Q: What does PBE0-D3(BJ)//ωB97X-D3(BJ) give for the reactant complex (RC) of the oxidative addition CoCl2(g) + SiH2Cl2(g) → CoH(SiHCl2)Cl2(g) (spin multiplicity 4) (remark: not checked against measurements)?
A: The enthalpy relative to the separated reactants at 298 K is -40.7 kJ/mol.

Task: estimate the ωB97M-V//ωB97X-D3(BJ) result for the exit-channel complex of the gas-phase MoO2Cl2 + Ga(CH3)3 → MoO2(CH3)Cl + Ga(CH3)2Cl ligand exchange (calculated as a singlet) (remark: not checked against measurements).
Answer: enthalpy relative to the separated reactants at 298 K -100.8 kJ/mol

Q: What does r2SCAN-D4//ωB97X-D3(BJ) give for the pre-reaction complex of the gas-phase protolysis Rh(NH2)2F4 + NH3 → Rh(NH2)3F3 + HF (spin multiplicity 4) (remark: not checked against measurements)?
A: The enthalpy relative to the separated reactants at 298 K is -5.4 kJ/mol.

Task: estimate the PW6B95-D3(BJ)//ωB97X-D3(BJ) result for the reactant complex of the gas-phase oxidative addition TaHCp2 + HF → TaH2Cp2F (in the S = 1 spin state) (remark: not checked against measurements; strong spin-orbit coupling is left out).
Answer: enthalpy relative to the separated reactants at 298 K -36.2 kJ/mol

Q: What does r2SCAN-D4//ωB97X-D3(BJ) give for the reactant complex of the gas-phase oxidative addition Cu(hfac) + HI → CuH(hfac)I (singlet; hfac: hexafluoroacetylacetonate) (remark: not checked against measurements)?
A: The enthalpy relative to the separated reactants at 298 K is -97.9 kJ/mol.

Q: What does PBE0-D3(BJ)//ωB97X-D3(BJ) give for the pre-reaction complex of the gas-phase protolysis Ta(CH3)2Cl2I + HI → Ta(CH3)Cl2I2 + CH4 (calculated as a singlet) (remark: not checked against measurements)?
A: The enthalpy relative to the separated reactants at 298 K is -11.6 kJ/mol.

Task: estimate the PBE0-D3(BJ)//ωB97X-D3(BJ) result for the entrance-channel complex of the protolysis GaF3(g) + (CH3)2NNH2(g) → Ga(CH3N(CH3)NH)F2(g) + HF(g) (calculated as a singlet) (remark: not checked against measurements).
Answer: enthalpy relative to the separated reactants at 298 K -173.7 kJ/mol

Q: What does r2SCAN-D4//ωB97X-D3(BJ) give for the pre-reaction complex of the gas-phase protolysis SiF4 + HN(CH3)2 → SiF3N(CH3)2 + HF (calculated as a singlet) (remark: not checked against measurements)?
A: The enthalpy relative to the separated reactants at 298 K is -57.4 kJ/mol.